Calculated properties

crystal, space group, theory, result
Nb4V2CN5, P3m1, DFT (LDA), computed band gap 0.00 eV
Cd3Sn2Te5, C2/m, DFT (LDA), lowest optical phonon at the zone centre (negative if imaginary) 40.36 cm⁻¹